Formula	Case	Method	Remark	Sb 3d binding energy measured from the GaSb valence-band maximum minus that of gaseous SbH3 measured from the vacuum level [eV]
Al2O3 on GaSb(001) (Ga-term.)	mean line of the regular Sb atoms inside the GaSb in a stack	HSE06 ΔSCF	one small model of the interface	-7.69